Simulation summary

compound & symmetry & system & functional & remark & local spin population from Voronoi analysis [electrons] \\
\hline
monoclinic HfO2 & P21/c & S on O's site next to Sr on Hf's site, charge -1, spin 1/2, on the O site with 3 Hf at a mean 2.08 Å, about C1 symmetry, nucleus: Hf with 7 O at 2.06 to 2.25 Å and 1 S at 2.73 Å, 2.73 Å from the atom with the most spin & PBEsol on HSE06 geometries & this charge is never the stable one & -0.004 \\